DFT results

Er-Co-Zn compound ErCoZn (Imma, #74) / PET-OMat-S (machine-learned potential) / Voigt–Reuss–Hill shear modulus 37.53 GPa / VRH Young's modulus 100.2 GPa / isotropic Poisson ratio (VRH) 0.335 / longitudinal acoustic velocity (polycrystalline average) 3.936 km/s / transverse acoustic velocity vT in polycrystalline form 1.959 km/s / ΘD (elastic) 257.1 K
hafnium zirconium oxide (HfZrO4) (P2/c, #13) / DFT (PBEsol) / Voigt–Reuss–Hill shear modulus 43.50 GPa / VRH Young's modulus 121.2 GPa / isotropic Poisson ratio (VRH) 0.394 / longitudinal acoustic velocity (polycrystalline average) 6.130 km/s / transverse acoustic velocity vT in polycrystalline form 2.567 km/s
calcium lead molybdenum oxide (CaPbMo2O8) (I-4, #82) / PET-MAD-S 1.6 (machine-learned potential) / Voigt–Reuss–Hill shear modulus 32.05 GPa / VRH Young's modulus 84.29 GPa / highest Gamma-point phonon wavenumber of the calculated cell 858.8 cm⁻¹ / E_mix (ref. PbMoO4 and CaMoO4, both I41/a) 8.519 meV atom⁻¹ / isotropic Poisson ratio (VRH) 0.315 / longitudinal acoustic velocity (polycrystalline average) 4.592 km/s
CdSrBiAsO6 (R3) / PET-MAD-S 1.6 (machine-learned potential) / Voigt–Reuss–Hill shear modulus 59.98 GPa / VRH Young's modulus 157.6 GPa / stiffness matrix element C11 246.6 GPa / stiffness matrix element C12 108.9 GPa / stiffness matrix element C13 88.40 GPa / stiffness matrix element C33 209.4 GPa
Sr2GaO4 (I4/mmm) / SevenNet-0 (machine-learned potential) / Voigt–Reuss–Hill shear modulus 42.24 GPa / VRH Young's modulus 112.3 GPa / stiffness matrix element C11 153.1 GPa / stiffness matrix element C12 74.84 GPa / stiffness matrix element C13 86.37 GPa / stiffness matrix element C33 196.7 GPa
CaCuGa2Si (Imm2) / PET-OMat-S (machine-learned potential) / Voigt–Reuss–Hill shear modulus 34.11 GPa / VRH Young's modulus 87.86 GPa / isotropic Poisson ratio (VRH) 0.288 / longitudinal acoustic velocity (polycrystalline average) 4.792 km/s / transverse acoustic velocity vT in polycrystalline form 2.615 km/s / ΘD (elastic) 331.0 K
Hg2ZnSeTe2 (I-4m2, #119) / PET-MAD-S 1.6 (machine-learned potential) / Voigt–Reuss–Hill shear modulus 16.50 GPa / VRH Young's modulus 44.01 GPa / stiffness matrix element C11 69.50 GPa / stiffness matrix element C12 23.25 GPa / stiffness matrix element C13 38.49 GPa / stiffness matrix element C33 57.83 GPa
Zn5HgS2Te4 (P3m1, #156) / PET-OMat-S (machine-learned potential) / Voigt–Reuss–Hill shear modulus 19.19 GPa / VRH Young's modulus 50.38 GPa / stiffness matrix element C11 66.82 GPa / stiffness matrix element C12 32.73 GPa / stiffness matrix element C13 28.53 GPa / stiffness matrix element C33 92.51 GPa
Mg2AuRh (P4/mmm) / PET-OMAD-S (machine-learned potential) / Voigt–Reuss–Hill shear modulus 35.15 GPa / VRH Young's modulus 95.17 GPa / stiffness matrix element C11 175.0 GPa / stiffness matrix element C12 48.46 GPa / stiffness matrix element C13 103.7 GPa / stiffness matrix element C33 114.1 GPa
indium gallium aluminum antimonide (In2GaAlSb4) (R3m, #160) / DFT (PBEsol) / Voigt–Reuss–Hill shear modulus 23.60 GPa / VRH Young's modulus 60.61 GPa / stiffness matrix element C11 81.17 GPa / stiffness matrix element C12 31.91 GPa / stiffness matrix element C13 26.38 GPa / stiffness matrix element C33 89.11 GPa
Y-Cu-Zn compound YCu4Zn2 (I4/mmm, #139) / SevenNet-0 (machine-learned potential) / Voigt–Reuss–Hill shear modulus 27.07 GPa / VRH Young's modulus 74.71 GPa / stiffness matrix element C11 136.6 GPa / stiffness matrix element C12 88.96 GPa / stiffness matrix element C13 72.49 GPa / stiffness matrix element C33 197.9 GPa
LiCu2VSe3S (Cm, #8) / PET-OMat-S (machine-learned potential) / Voigt–Reuss–Hill shear modulus 11.04 GPa / VRH Young's modulus 28.46 GPa / highest Gamma-point phonon wavenumber of the calculated cell 438.4 cm⁻¹ / E_mix (ref. LiCu2VSe4 and LiCu2VS4, both P-42m) -2.877 meV atom⁻¹ / isotropic Poisson ratio (VRH) 0.289 / longitudinal acoustic velocity (polycrystalline average) 3.039 km/s
Cu2ZnSnSe2S2 (Cmm2, #35) / MACE-MPA-0 (machine-learned potential) / Voigt–Reuss–Hill shear modulus 22.18 GPa / VRH Young's modulus 59.11 GPa / highest Gamma-point phonon wavenumber of the calculated cell 278.5 cm⁻¹ / E_mix (ref. Cu2ZnSnS4 and Cu2ZnSnSe4, both P-42m) 5.051 meV atom⁻¹ / isotropic Poisson ratio (VRH) 0.332 / longitudinal acoustic velocity (polycrystalline average) 4.200 km/s
lithium scandium tin oxide (LiScSn2O6) (R3, #146) / rigid-ion Morse (force field) / Voigt–Reuss–Hill shear modulus 92.75 GPa / VRH Young's modulus 233.7 GPa / stiffness matrix element C11 291.7 GPa / stiffness matrix element C12 103.1 GPa / stiffness matrix element C13 102.5 GPa / stiffness matrix element C33 262.1 GPa
vanadium gallium carbide (V6Ga2C) (Immm, #71) / DFT (r2SCAN) (remark: doubtful: the cell is unstable against strain in DFT) / Voigt–Reuss–Hill shear modulus 81.22 GPa / VRH Young's modulus 214.4 GPa / isotropic Poisson ratio (VRH) 0.320 / longitudinal acoustic velocity (polycrystalline average) 6.806 km/s / transverse acoustic velocity vT in polycrystalline form 3.501 km/s / ΘD (elastic) 499.9 K
Mg2STe (R3m, #160) / DFT (PBEsol) / Voigt–Reuss–Hill shear modulus 14.36 GPa / VRH Young's modulus 38.86 GPa / stiffness matrix element C11 68.19 GPa / stiffness matrix element C12 32.98 GPa / stiffness matrix element C13 29.67 GPa